First-principles data

When Pb<sub>2</sub>SbTe<sub>2</sub> (space group R-3m, #166) (spin-restricted) is calculated with r2SCAN+rVV10, the density is 7.94 g/cm³ and the cohesive energy is 3.14 eV atom⁻¹. We ran DFT-PBE on Ru2NbSn (space group Fm-3m) and found that its maximum local moment m<sub>max</sub> is 0.25 Bohr magnetons, its net magnetization is 0.10 T, its modulus of the electron spin polarization P(E<sub>F</sub>) is 36 % and its energy change from FM to the most stable non-FM ordering is 1 meV per magnetic atom.